Computed values

compound; symmetry; system; theory; result
Ni2CuIn; P4/mmm; -; PET-OMat-S (machine-learned potential); "Voigt–Reuss–Hill shear modulus 62.18 GPa; aggregate Young's modulus Y (VRH) 162.7 GPa; C11 206.9 GPa; C12 97.42 GPa; C13 119.8 GPa; C33 186.7 GPa"
K2TeBrCl5; I4mm; -1.2% strain applied along the [100] axis; HSE; computed energy band gap 3.14 eV
LuCu2Ni2In; P-4m2; -; r²SCAN; E_f -0.34 eV atom⁻¹
BiTaS4; Pnna; -; GGA-PBEsol; "energy at which optical absorption first reaches 10 per micrometre 1.028 eV; R(589 nm) 53.80 %; real refractive index (589 nm) 3.779; extinction coefficient at 589 nm 3.143; real refractive index (193 nm) 1.561; extinction coefficient at 193 nm 1.633"